Task: estimate the GGA-PBE result for trigonal ZrSi5C6 [P31m].
Answer: heat of formation -0.18 eV atom⁻¹

Q: What does PET-OMAD-S+D3(BJ) (machine-learned potential) give for monoclinic Al8Se7S [Pm]?
A: The heat of formation is -0.63 eV atom⁻¹.

Q: What does GGA-PBEsol give for orthorhombic TiCoSi4 [Amm2]?
A: The heat of formation is -0.39 eV atom⁻¹.

Q: What does r2SCAN+SOC give for rhombohedral AlBN2 [R3m]?
A: The heat of formation is -1.08 eV atom⁻¹.

Q: What does GGA-PBEsol give for tetragonal InNbS4 [I-4]?
A: The heat of formation is -0.59 eV atom⁻¹.

Q: What does r2SCAN+rVV10 give for orthorhombic bismuth niobate [Cmmm] (remark: doubtful: it includes the strain energy of another functional's geometry)?
A: The heat of formation is -2.22 eV atom⁻¹.

Q: What does SCAN give for VNbO4 [I-4m2] (remark: doubtful: it includes the strain energy of another functional's geometry)?
A: The heat of formation is -2.84 eV atom⁻¹.

Q: What does GGA-PBEsol give for SnGe2Se3 [P3m1]?
A: The heat of formation is -0.31 eV atom⁻¹.

Task: estimate the PET-OMat-S (machine-learned potential) result for hexagonal MoReSe4 [P-6m2] (remark: doubtful: it includes the strain energy of another functional's geometry).
Answer: heat of formation -0.37 eV atom⁻¹

Task: estimate the RPBE result for tetragonal Nb2HfCN2 [I4/mmm] (remark: doubtful: it includes the strain energy of another functional's geometry).
Answer: heat of formation -0.90 eV atom⁻¹

Q: What does GGA-PBEsol give for rhombohedral Mn2Pt2SnSb [R3m]?
A: The heat of formation is -0.30 eV atom⁻¹.

Task: estimate the PET-OMat-S (machine-learned potential) result for trigonal ScGe2GaS5 [P3m1] (remark: doubtful: it includes the strain energy of another functional's geometry).
Answer: heat of formation -0.73 eV atom⁻¹

Task: estimate the GGA-PBE result for tetragonal SnWO5 [I4mm] (remark: doubtful: it includes the strain energy of another functional's geometry).
Answer: heat of formation -1.72 eV atom⁻¹

Q: What does r²SCAN give for Hf4ZrN5 [R-3m] (remark: doubtful: it includes the strain energy of another functional's geometry)?
A: The heat of formation is -1.99 eV atom⁻¹.

Task: estimate the vdW-DF-cx result for trigonal Ag2PbSnS5 [P3m1].
Answer: heat of formation -0.32 eV atom⁻¹

Q: What does GGA-PBE give for monoclinic HZO [C2/m]?
A: The heat of formation is -3.47 eV atom⁻¹.

Task: estimate the MACE-MPA-0 (machine-learned potential) result for cubic In4As3P [P-43m].
Answer: heat of formation -0.24 eV atom⁻¹

Task: estimate the PET-OMat-S (machine-learned potential) result for rhombohedral In6AlP5As2 [R3m].
Answer: heat of formation -0.26 eV atom⁻¹

Q: What does PET-MAD-S 1.6+D3(BJ) (machine-learned potential) give for GaAl5N6 [P3m1]?
A: The heat of formation is -1.53 eV atom⁻¹.

Task: estimate the SevenNet-0+D3(BJ) (machine-learned potential) result for tetragonal MgMnTe2 [P-4m2].
Answer: heat of formation -0.43 eV atom⁻¹

Q: What does PBE+D3 give for trigonal In6N5P [P3m1] (remark: doubtful: it includes the strain energy of another functional's geometry)?
A: The heat of formation is 0.07 eV atom⁻¹.

Q: What does revPBE give for monoclinic In3GaSbAs3 [Pm] (remark: doubtful: it includes the strain energy of another functional's geometry)?
A: The heat of formation is -0.19 eV atom⁻¹.

Q: What does r²SCAN give for tetragonal Hf3WCN3 [P4mm]?
A: The heat of formation is -1.31 eV atom⁻¹.

Q: What does MS2 give for hexagonal W2AlC [P6_3/mmc]?
A: The heat of formation is 0.07 eV atom⁻¹.